MAX-phase Ti2AlN(0001) on an orthorhombic YF3(010) substrate | r2SCAN+rVV10 (remark: this method failed a lab check: work of separation) | work of separation W_sep: 0.97 J/m^2
Ni(100)/ZrSe2 monolayer junction | r2SCAN+rVV10 with HSE06 band edges (remark: this method failed a lab check: a barrier's change between two contacts, against spectra) | n-type barrier height: 0.31 eV | p-type barrier height: 0.732 eV
tetragonal Zr3GeO8(101) on a hexagonal WN(0001) substrate | r2SCAN+rVV10 (remark: an idealized interface; this method failed its lab check) | static (relaxed-ion) inverse interfacial capacitance: 0.2 m²/F | additional equivalent oxide thickness (EOT) including ionic relaxation: 0.1 angstrom
P63/mmc AuSn(10-10) on Fd-3m SrPd2(100) | r2SCAN+rVV10 | work of separation W_sep: 2.35 J/m^2 | shortest distance across the interface: 2.65 angstrom | junction contact potential: 1.16 eV
fcc Pt(100) deposited on monoclinic HfO2(10-1) | r2SCAN+rVV10 with HSE06 band edges (remark: this method failed a lab check: a barrier's change between two metals on one substrate) | n-type barrier height: 3.04 eV | p-type barrier height: 2.62 eV; vs measured: Pt on HfO2: Schottky barrier for electrons 3.3 eV (film, from band gap minus valence band offset, XPS), Schottky barrier for holes 2.8 eV (film, valence band top relative to Pt Fermi level, XPS)
Pnnm NiSb2(010) on Pnma PtSi(011) | r2SCAN+rVV10 | work of separation W_sep: 1.47 J/m^2 | shortest distance across the interface: 2.22 angstrom | junction contact potential: -0.23 eV
Fm-3m PbSe(100) on F-43m CdS(110) | r2SCAN+rVV10 | work of separation W_sep: 0.39 J/m^2 | shortest distance across the interface: 2.86 angstrom | interface dipole: -0.77 eV
tetragonal MnIr(110) on an α-CdP2(100) substrate | r2SCAN+rVV10 | shortest distance across the interface: 2.33 angstrom | interface dipole: 0.93 eV
δ-Ni2Si(101) deposited on rhombohedral Bi2Se3(0001) | r2SCAN+rVV10 with HSE06 band edges (remark: this method failed a lab check: a barrier's change between two metals on one substrate) | p-type barrier height: 0.88 eV
PtGe2/SiGe(110) contact | DFT (r2SCAN) | interface energy: 0.58 J/m^2
Ga_Si substitutional impurity at the ZrSi2(010)∥Si(001) interface, 1.69×10¹⁴ atoms/cm² | DFT (r2SCAN) (remark: the contact is strongly strained; the reference site may not be converged; a lone dopant may differ; an idealized interface; this method failed its lab check) | segregation energy from bulk Si: -0.84 eV | interfacial segregation energy relative to bulk ZrSi2: 0.14 eV | impurity energy in bulk ZrSi2 relative to bulk silicon: -0.99 eV
chalcopyrite AgGaTe2(110)/tetragonal CdSnAs2(110) interface | r2SCAN+rVV10 with dielectric-dependent hybrid r2SCAN band edges (remark: not checked against measurements) | valence band offset Ev(AgGaTe2) − Ev(CdSnAs2): -0.03 eV | conduction band offset Ec(AgGaTe2) − Ec(CdSnAs2): 0.94 eV
Re/GaSb(100) contact | DFT (r2SCAN) | interface energy: 1.51 J/m^2
GaAs/In0.0625Al0.875Ga0.0625As heterojunction, (110) orientation, at the in-plane lattice constant of GaAs | HSE06 + spin-orbit coupling | conduction band offset Ec(In0.0625Al0.875Ga0.0625As) − Ec(GaAs): 0.130 eV | valence band offset Ev(GaAs) − Ev(In0.0625Al0.875Ga0.0625As): 0.454 eV | theoretical energy gap of GaAs: 1.304 eV | theoretical energy gap of In0.0625Al0.875Ga0.0625As: 1.888 eV
Cr3Si on ZnO(0001) | DFT (r2SCAN) | interface energy: 0.88 J/m^2
TiN(001) bonded to quartz-structured SiO2(0001) | r2SCAN+rVV10 (remark: this method failed a lab check: a work of adhesion's change between two substrates) | work of separation W_sep: 0.35 J/m^2 | adhesion energy Wad (capped at twice the metal's surface energy): 0.35 J/m^2 | contact angle (CA): 144 degrees
tetragonal Mo3B2(100) on a rhombohedral CaSnF6(01-12) substrate | r2SCAN+rVV10 (remark: this method failed a lab check: work of separation) | work of separation W_sep: 1.23 J/m^2
Nb(110) on ZrSiO4(100) (zircon structure) | r2SCAN+rVV10 | interfacial distance: 1.80 angstrom
chalcopyrite CuInTe2(110)/cubic CdSe(110) interface | r2SCAN+rVV10 (remark: this method missed its lab check) | conduction band offset Ec(CuInTe2) − Ec(CdSe): 0.59 eV
Rh(111) bonded to Si-terminated La2SiO5(010) | r2SCAN+rVV10 with HSE06 band edges | n-type barrier height: 2.71 eV
GaAs0.125P0.5625Sb0.3125/AlP heterojunction, (001) orientation, at the in-plane lattice constant of GaAs | HSE06 + spin-orbit coupling | conduction band offset Ec(AlP) − Ec(GaAs0.125P0.5625Sb0.3125): -0.686 eV | valence band offset Ev(GaAs0.125P0.5625Sb0.3125) − Ev(AlP): 1.114 eV | theoretical energy gap of GaAs0.125P0.5625Sb0.3125: 1.458 eV | theoretical energy gap of AlP: 1.886 eV
rhombohedral Ba3Nb2O8(01-12) on a cubic Ba2MgWO6(110) substrate | r2SCAN+rVV10 | work of separation W_sep: 1.12 J/m^2 | shortest distance across the interface: 2.12 angstrom | interface dipole: -0.86 eV
HfRu/InAs(100) contact | DFT (r2SCAN) | interface energy: 0.88 J/m^2
crystalline Mo3YN4 on amorphous ZrO2 with 2 O/nm² between them | DFT (r2SCAN) (remark: a learned potential made the glass) | vacuum work function of the separated metal slab: 4.394 eV | unrelaxed work of separation: 3.904 J/m^2